Computed values

Compound & Case & Method & Remark & Result \\
\hline
NBN(ads) → BN(ads) + N(ads) on the Mo(321) surface & - & optB88-vdW//rev-vdW-DF2 & not checked against measurements & reaction energy at infinite separation of the adsorbed species -0.06 eV \\
bare Ru(10-10) & etch step O3(g) → O (on 2 Ru) + O2 (on 2 Ru) (O3 breaking its O-O bond), 0.92 nm² cell & rev-vdW-DF2//r²SCAN+rVV10 & not checked against measurements; its electronic state is in doubt; r2SCAN+rVV10's magnetism here may be an artefact & reaction energy with the separated reactants as the zero of energy -6.81 eV \\